DFT results

revPBE0 run on Sn2GeSi3N8 (Cc, No. 9) finished: energy of mixing from Ge3Si3N8 and Sn3Si3N8 in the Cc structure = -25.67 meV/atom